At the DFT-r2SCAN level, tetragonal KGaTe2 [I4/mcm] shows a modulus of rigidity (G) of 13.2 GPa and a Young modulus of 32.7 GPa.
According to DFT-r2SCAN, a (041)-oriented orthorhombic Mg3Ir2P2 surface [Cmcm] has a γ_surf of 1.25 J/m².